First-principles data

Within DFT-r2SCAN, hexagonal WNbS₄ (space group P6̄m2, no. 187) (biaxial ε_∥ = +1.6%, (0001) plane) is found to have a computed VBM–CBM gap of 0.0 eV.

Within DFT-r2SCAN, monoclinic Zn₂SiGeP₄ (space group Pc, no. 7) (biaxial ε_∥ = +2.4%, (010) plane) is found to have an atomic volume of 20 Å³/atom.

Within rev-vdW-DF2, antifluorite rubidium oxide (space group Fm3̄m, no. 225) is found to have a computed lowest direct bandgap of 2.027 eV.

rhombohedral ordered Sn₀.₂₅Ge₀.₃₇₅Si₀.₃₇₅ (space group R3m, no. 160) was studied in PET-OMAD-S (machine-learned potential), where its isotropic shear modulus μ (Hill approximation) equals 31.33 GPa, its Hill Young's modulus E_H equals 80.55 GPa, its C11 equals 108.7 GPa, its C12 equals 40.82 GPa, its C13 equals 35.60 GPa and its C33 equals 121.9 GPa.